First-principles data

* chromium rhodium telluride CrRh2Te4 (C2/m), (001) slab, 5.9 Å film: HSE06 hybrid DFT density of states N(E) averaged over approximately EF ± 0.2 eV 0.564 states/eV per atom, spin polarisation in the vicinity of the Fermi level 20.97 %, maximum spin magnetic moment on a single atom 3.140 Bohr magnetons
* hafnium titanium nickel silicide HfTi3Ni4Si4 (P-43m): GW (G0W0@PBEsol) calculated E_gap 1.06 eV
* Ti2Co2Cu2GaAl (P-4m2): r2SCAN meta-GGA lattice parameter along the a axis 4.151 Å, lattice parameter c 5.880 Å
* magnesium iridium silicide Mg2Ir2Si (P4/mbm), (100) slab, 6.1 Å film: r2SCAN meta-GGA avg. NN distance rNN 2.443 Å, film thickness t from the outermost nuclear positions 5.125 Å, separation of the closest pair of atoms 2.220 Å
* barium bismuth iodide Ba2BiI (R-3m): HSE06 hybrid DFT electron effective mass m* 0.39 m₀
* copper zinc oxide Cu2ZnO3 (Pmmn), (100) slab, 3.9 Å film: DFT (PBEsol) ionisation energy 5.61 eV
* hafnium gallium nitride Hf2GaN (P63/mmc), neutral O_i, 32-atom cell, from the pure elements: HSE06 hybrid DFT (remark: doubtful: it includes the strain energy of another functional's geometry) energy of formation -2.70 eV
* Sr2SbBr, (001) film, about 10 Å thick ({100} on the underlying cubic axes), with As for the outermost Sb: HISS conduction band minimum below the vacuum level 2.06 eV
* K2Pt intermetallic (Fm-3m), (311) slab, 11.3 Å film: DFT (PBEsol) calculated E_gap 0.72 eV
* Ga2BN3 (100) (Imm2), 8.8 Å film: HLE17 ionisation energy 6.55 eV
* Pt2ZnGa2 intermetallic (P4/mbm), (100) slab, 13.9 Å film: vdW-DF-C09 vacuum work function 4.84 eV
* Sc5TiAs6 (C2/m), neutral As vacancy (site 1 of 2), 36-atom cell: HSE03 density of states N(E) averaged over approximately EF ± 0.4 eV 0.295 states/eV per atom
* Ba3Hf2MnO9 (P-3m1), neutral H interstitial, 30-atom cell, from the pure elements: r²SCAN+rVV10 (remark: doubtful: it includes the strain energy of another functional's geometry) energy of formation 0.55 eV
* hafnium sulfide Hf4S (P2/c): DFT-LDA (remark: doubtful: it includes the strain energy of another functional's geometry) formation enthalpy -0.62 eV/atom
* ZrTi3N2 (Amm2): r2SCAN meta-GGA formation enthalpy -1.41 eV/atom
* Al3BN2P2 (P3m1): HSE06 hybrid DFT density of states N(E) averaged over approximately EF ± 0.2 eV 0.018 states/eV per atom